Simulation summary

[DFT-PBE] PtNi3Ge2Si2 [Pm]: volume = 14 Å³/atom
[DFT-PBEsol] InGaPSb [Cm, monoclinic], -1.6% uniaxial strain along [001]: volume = 27 Å³/atom
[DFT-PBEsol] BaAl₂HfO₆ [P2₁/m, monoclinic]: volume = 14 Å³/atom
[DFT-PBEsol] HfWSn2O8 [Pmmm], on the lattice of HfWTi2O8: calculated band gap = 0.0 eV